DFT results

tetragonal Ba₂Au₃Sn₄As [P4̄m2], neutral vacancy on the Sn sublattice (V_{Sn}) (site 2 of 3), 30-atom cell by SG4 -> density of states within about 0.4 eV of the Fermi energy 0.422 states/eV per atom
tetragonal TiWRu₃Co₃ [P4mm], Hf incorporated on the Ti sublattice (Hf_{Ti}), 1 in 4 by BEEF-vdW -> density of states within about 0.4 eV of the Fermi energy 1.204 states/eV per atom
hexagonal Ni₃ZnSi₂ [P6/mmm], neutral Zn-on-Si antisite (Zn_{Si}), 36-atom cell by WC -> density of states within about 0.4 eV of the Fermi energy 0.432 states/eV per atom
tetragonal MgLa₂YCo [P4/mmm] by DFT (r2SCAN) -> density of states within about 0.4 eV of the Fermi energy 1.112 states/eV per atom
TiCrAl6 [P4/mmm], neutral Al vacancy (next to 8 Al and 4 Ti), 32-atom cell by DFT (PBEsol) -> density of states within about 0.4 eV of the Fermi energy 0.597 states/eV per atom, spin polarization around the Fermi energy 3.36 %, net spin magnetic moment per cell 6.476 μ_B, highest spin moment of any atom 1.895 μ_B
trigonal ordered Sr₀.₇₅Ca₀.₂₅Al₂ [P3m1] by optB86b-vdW -> density of states within about 0.4 eV of the Fermi energy 0.494 states/eV per atom
LaYAuZn [P4mm], neutral Y vacancy, 32-atom cell by DFT (PBEsol) -> density of states within about 0.4 eV of the Fermi energy 0.837 states/eV per atom
monoclinic YSc₂Hf₃N₆ [C2/m] by BEEF-vdW -> density of states within about 0.4 eV of the Fermi energy 0.243 states/eV per atom